{"formula": "BaSrSn2Se4", "sg": "P2/m", "xc": "evGW0@r2SCAN", "computed minimum direct band gap [eV]": 1.642}
{"formula": "Ta4MoPd", "sg": "P4/mmm", "xc": "vdW-DF3-opt1", "computed E_gap [eV]": 0.00}
{"formula": "fcc Cu", "case": "biaxial ε∥ = +0.5%, (110) plane", "experiment": "unstrained Cu (Fm-3m): resistivity 1.72 μΩ cm (OFHC copper)", "xc": "r²SCAN", "resistivity ρ at 300 K [μΩ-cm]": 1.7}
{"formula": "SrHfO3", "sg": "Cmcm", "case": "biaxially strained by +2% in the (001) plane, cell otherwise fixed", "xc": "r²SCAN", "remark": "without LO-TO splitting", "maximum zone-center phonon frequency (no LO-TO splitting) [cm-1]": 789}
{"formula": "Fe5Ru", "sg": "C2/m", "xc": "optB86b-vdW", "net magnetic moment μ [μB/atom]": 2.08}
{"formula": "TaHfV2N4", "sg": "Pmm2", "xc": "r2SCAN+SOC", "near-Fermi-level density of states (DOS, window half-width ≈ 0.2 eV) [states/eV per atom]": 0.531}
{"formula": "PdO2", "sg": "P-3m1", "case": "with the lattice vectors of NiO2", "xc": "DD-r2SCANH", "computed minimum direct band gap [eV]": 2.182}
{"formula": "Au7Zn", "sg": "Fm-3m", "xc": "PBEsol", "near-Fermi-level density of states (DOS, window half-width ≈ 0.2 eV) [states/eV per atom]": 0.316}
{"formula": "Mo2CrS2Se4", "sg": "P3m1", "xc": "r2SCAN+rVV10", "remark": "not the ground state; doubtful", "E_f [eV/atom]": -0.70}
{"formula": "Sn2TeSe5S", "sg": "Cm", "xc": "HSE06+D3(BJ)", "E_f [eV/atom]": -0.30}
{"formula": "InGa4PAs4", "sg": "R3m", "xc": "r²SCAN", "mean atomic volume [A^3/atom]": 23.3}
{"formula": "NiAs-type AuSn", "case": "+1% [11-20] uniaxial strain", "experiment": "unstrained AuSn (B8_1, P63/mmc): band gap 0 eV (a metal, no gap)", "xc": "HSE12s", "computed E_gap [eV]": 0.00}
{"formula": "CaCuAl", "sg": "P-62m", "xc": "PET-OMat-S (machine-learned potential)", "min. optical phonon freq. at Γ (imag. as negative) [cm-1]": 89.54}
{"formula": "TaNb2", "sg": "Cmcm", "xc": "r2SCAN+SOC", "near-Fermi-level density of states (DOS, window half-width ≈ 0.2 eV) [states/eV per atom]": 1.414}
{"formula": "Mo2Pb3Sb", "sg": "Fmm2", "xc": "PBEsol", "bulk modulus [GPa]": 114}
{"formula": "MgCd2S2Se", "sg": "Imm2", "case": "at 3 GPa", "xc": "PBEsol+D3(BJ)", "mean atomic volume [A^3/atom]": 23.4}
{"formula": "HgGaAlTe2Se2", "sg": "C2", "xc": "rMS-RPBEl", "mean atomic volume [A^3/atom]": 30.6}
{"formula": "BiSb3S4TeSe", "sg": "Cm", "xc": "optPBE-vdW", "energy relative to the composition-weighted average of BiSb3S4Te2 and BiSb3S4Se2 in their Cm forms [meV per atom]": 1.165}
{"formula": "KRbLaSbSe4", "sg": "P2/m", "xc": "r2SCAN+SOC", "E_f [eV/atom]": -1.42}
{"formula": "HfZrO4", "sg": "Cmmm", "case": "biaxial ε∥ = +0.5%, (100) plane", "xc": "PET-MAD-S 1.6 (machine-learned potential)", "strain energy per atom [meV per atom]": 1.068, "mean in-plane stress (negative in compression) [GPa]": 2.704}
{"formula": "In2Ga3As2Sb3", "sg": "R3m", "xc": "r2SCAN+rVV10", "E_f [eV/atom]": -0.23}
{"formula": "Ge2STe3", "sg": "Cm", "case": "biaxial ε∥ = -0.8%, (001) plane", "xc": "HSE06+D3(BJ)", "computed minimum direct band gap [eV]": 0.555, "strain energy per atom [meV per atom]": -0.317, "mean in-plane stress (negative in compression) [GPa]": -0.547}
{"formula": "IrSbAs", "sg": "P21/c", "xc": "r²SCAN", "GH [GPa]": 97.86, "VRH Young's modulus [GPa]": 241.3, "polycrystalline Poisson's ratio ν (Hill average)": 0.233, "longitudinal acoustic velocity (polycrystalline average) [km s⁻¹]": 5.101, "S-wave velocity of the polycrystalline material [km s⁻¹]": 3.010}
{"formula": "Ga3AlN3P", "sg": "R3m", "xc": "PBEsol", "mean atomic volume [A^3/atom]": 13.1}
{"formula": "K4HClBr2", "sg": "P2/m", "case": "+0.75% biaxial strain in the (001) plane", "xc": "r²SCAN", "length of lattice vector a [Å]": 7.824, "cell length b [Å]": 4.518, "lattice parameter c [Å]": 7.748, "ρ [g/cm³]": 2.269, "nearest-neighbor distance averaged over all atoms [Å]": 3.120, "minimum first-shell distance around Cl [Å]": 3.136}
{"formula": "W4Se5STe2", "sg": "P1", "xc": "rVV10", "remark": "doubtful: it relaxed to a cell whose proportions differ from the given one's by over 8%", "E_f [eV/atom]": -0.37}
{"formula": "Pd5Si", "sg": "R32", "xc": "HSE06", "remark": "without LO-TO splitting", "maximum zone-center phonon frequency (no LO-TO splitting) [cm-1]": 241}
{"formula": "Ta4Nb2Mo3W3", "sg": "I4/mmm", "xc": "HSEsol", "computed E_gap [eV]": 0.00}
{"formula": "NiRuAl2", "sg": "I-4m2", "xc": "rVV10", "E_f [eV/atom]": -0.46}
{"formula": "ZrIrIn5", "sg": "P4/mmm", "xc": "r2SCAN+SOC", "near-Fermi-level density of states (DOS, window half-width ≈ 0.2 eV) [states/eV per atom]": 0.421}
{"formula": "TiNb2TaC4", "sg": "Pmmm", "xc": "PBEsol", "bulk modulus [GPa]": 313}
{"formula": "LaCuGa", "sg": "C2/m", "xc": "r²SCAN", "length of lattice vector a [Å]": 10.39, "cell length b [Å]": 4.494, "lattice parameter c [Å]": 7.565, "ρ [g/cm³]": 6.992, "nearest-neighbor distance averaged over all atoms [Å]": 2.723, "∠(a, c) of the conventional cell [°]": 132.9}